Calculated properties

When Rb2Li2Zn2Te3S (C2) is calculated with DFT (PBEsol) (remark: doubtful: it relaxed to a cell whose proportions differ from the given one's by over 8%), the volume per atom is 27 Å3/atom.
We ran DFT (PBEsol) on VCu2 (P6/mmm) and found that its volume per atom is 12 Å3/atom.
When monoclinic ordered Al₀.₄Ga₀.₆P₀.₄As₀.₆ (Cm, #8) is calculated with DFT (r2SCAN), the volume per atom is 22 Å3/atom.
We ran Stillinger-Weber (force field) on tetragonal ordered Cd₀.₂₅Hg₀.₂₅Zn₀.₅Te (I4̄, #82) and found that its volume per atom is 31 Å3/atom.
When rhombohedral Sc₂InSe (R3̄m, #166) is calculated with SevenNet-0 (machine-learned potential) (remark: doubtful: it relaxed to a cell whose proportions differ from the given one's by over 8%), the volume per atom is 23 Å3/atom.
When monoclinic ordered Hf₀.₈Ti₀.₂S₀.₂Se₁.₈ (Cm, #8) is calculated with r2SCAN+rVV10, the volume per atom is 24 Å3/atom.
We ran DFT (r2SCAN) on trigonal CaBe₂P₂ (P3̄m1, #164) and found that its volume per atom is 16 Å3/atom.
When monoclinic LaPrAg₂O₅ (Cm, #8) is calculated with SevenNet-0 (machine-learned potential), the volume per atom is 16 Å3/atom.
When monoclinic ordered Mg₀.₂₅Zn₀.₇₅Se₀.₂₅S₀.₂₅Te₀.₅ (C2, #5) is calculated with SevenNet-l3i5 (machine-learned potential), the volume per atom is 27 Å3/atom.
We ran BEEF-vdW on Cs2ThI4Br2 (I4/mmm) and found that its volume per atom is 51 Å3/atom.
We ran HISS on monoclinic IrNiCu₂Ag₃ (Cm, #8) and found that its volume per atom is 14 Å3/atom.
We ran DFT (PBEsol) on tetragonal ordered Zr₂.₅Ti₀.₅TaN (I4/mmm, #139) and found that its volume per atom is 17 Å3/atom.